Simulation summary

When the cadmium zirconium tin sulfide CdZrSnS$_{4}$ (Imma) is calculated with hybrid DFT (HSE06), the calculated band-gap energy is 0.00 eV.
When AlWSiON$_{3}$ (P3m1) is calculated with DFT (r2SCAN), the volumetric mass density is 6.51 g/cm^3, the formation energy with respect to competing phases is 32 meV atom⁻¹ and the cohesive energy of the solid is 6.33 eV per atom.
We ran hybrid DFT (HSE06) on NF$_{3}$ (R-3) and found that its calculated minimum direct band gap is 9.19 eV.
When orthorhombic gadolinium orthoferrite is calculated with r2SCAN+U, the shear modulus G is 88 GPa and the elastic modulus is 228 GPa.
When the barium selenide BaSe$_{2}$ (C2/c) is calculated with r2SCAN+rVV10, the K$_{0}$ is 35 GPa.
We ran Boltzmann equation in PET-MAD, on a structure that the potential relaxed and DFT didn't on La$_{3}$BiThO$_{4}$Te (P4mm) (temperature: 300) and found that its mean LTC at room temperature (phonon Boltzmann equation, machine-learned force field) is 6.76 W/m-K, its highest principal lattice thermal conductivity at room temperature from the Peierls–Boltzmann equation with a machine-learned force field is 9.15 W/m-K, its lowest principal lattice thermal conductivity (LTC) at room temperature from a phonon BTE calculation with a machine learning potential (MLP) is 1.98 W/m-K, its κ$_{ph}$ anisotropy ratio (max/min, 300 K, MLFF + BTE) is 4.63, its mean lattice contribution to the thermal conductivity at room temperature with all elements monoisotopic (Boltzmann equation, machine-learnt potential) is 6.83 W/m-K and its mode-averaged relative phonon linewidth ⟨Γ/ω⟩ (MLFF + BTE, 300 K) is 1.21 %.
We ran r2SCAN+U on the copper titanium tantalum oxide Cu$_{3}$TiTa$_{3}$O$_{11}$ (Cc) and found that its net magnetization is 0.00 μB per atom.
We ran r2SCAN+rVV10 on InSi$_{2}$P (Pmn2$_{1}$) and found that its K$_{0}$ is 81 GPa.
When the cesium manganese phosphide CsMnP (P4/nmm) (temperature: 300) is calculated with Boltzmann equation in r2SCAN+rVV10 (remark: without scattering by spins), the Tr(κ$_{L}$)/3 at room temperature from DFT (r2SCAN) and the Boltzmann transport equation is 3.79 W/m-K and the lattice thermal conductivity along the least conductive direction at room temperature (dispersion-corrected r2SCAN) is 1.22 W/m-K.
When the neodymium cobalt germanide Nd$_{2}$CoGe$_{2}$ (C2/m) is calculated with DFT (r2SCAN) (remark: 4f moments left out), the maximum magnetic moment on an individual atom is 1.54 Bohr magnetons and the magnitude of the spin polarization at the Fermi level is 0.00 %.
We ran r2SCAN, for the best-conducting or the mean polarisation on the gallium tin oxide Ga$_{8}$Sn$_{2}$O$_{15}$ (C2/c) (wavelength: 633, thickness: 10) and found that its energy of the lowest-lying plasmon mode for the most conducting or the mean polarization is 1.12 eV.
We ran r2SCANh on GeOS (I212121) and found that its average volume per atom is 20.0 Å^3/atom.
When the lead copper scandium sulfide PbCuScS$_{3}$ (Cmcm) (temperature: 900, bands: hse06, carriers: electrons, doping: 19) is calculated with AMSET without the carriers' screening of phonons (r2SCAN's bands fitted to HSE06's, with spin-orbit coupling), the S (AMSET, n$_{e}$ = 10¹⁹ cm⁻³, T = 900 K) is -536 μV K⁻¹, the maximum n-type power factor at 900 K (AMSET) is 6.0 μW/(cm K²), the AMSET-calculated best-axis power factor (PF) at 900 K, maximized over electron concentration is 9.1 μW/(cm K²), the n-type power factor anisotropy at 900 K (AMSET, best-axis peak over worst-axis value at the same doping) is 2.9 and the peak n-type ZT at 900 K with an assumed lattice thermal conductivity is 0.45.
When the zinc beryllium sulfide ZnBeS$_{2}$ (P-4m2) (temperature: 300, grain: 20) is calculated with DFT (r2SCAN), the LTC in the direction of easiest heat flow at room temperature from the phonon Boltzmann equation at the r2SCAN level is 31.08 W/m-K, the average lattice thermal conductivity κ$_{L}$ at room temperature without isotope scattering (Boltzmann transport equation, r2SCAN) is 30.29 W/m-K, the four-phonon scattering fraction for heat-carrying modes at room temperature from the Boltzmann transport equation with r2SCAN is 7.1 %, the κ-weighted median phonon MFP (r2SCAN, BTE, 300 K) is 138.7 nm, the aa component of the lattice thermal conductivity tensor at room temperature (BTE with r2SCAN force constants) is 31.08 W/m-K and the b-axis κ$_{l}$ at room temperature obtained by solving the BTE with the r²SCAN functional is 31.08 W/m-K.
When CsGaOF2 (Pbcm) is calculated with hybrid DFT (HSE06), the calculated minimum direct band gap is 5.49 eV, the calculated band gap including spin-orbit coupling is 5.49 eV, the volumetric mass density is 4.15 g/cm^3 and the formation energy with respect to competing phases is 60 meV atom⁻¹.
When the titanium vanadium oxide TiV$_{2}$O$_{6}$ (Cm) is calculated with r2SCAN+U, the K$_{0}$ is 151 GPa.